Computed values

Crystal	Case	Method	Remark	Initial-state zinc 1s core-electron binding energy minus its mean value in the film without defects [eV]	Initial-state contribution to the Zn 1s binding energy shift, referenced to the same atom with no defect present [eV]
reduced-density amorphous InGaZnO4 (ρ = 4.75 g cm⁻³)	Zn atom (bonded to 4 O; 3.95 Å from the defect) at an O vacancy (charge +2; the missing O was bonded to 2 In and 1 Zn; nearest metals Zn at 2.4 Å, Zn at 2.8 Å, In at 2.9 Å, Ga at 3.9 Å and Zn at 4.0 Å)	r2SCAN	not checked against measurements; a learned potential made the glass; includes a lasting rearrangement of the glass; without the cell's charged background, about 0.2 eV higher per unit of positive charge; with the core hole its sign may differ	0.31	0.23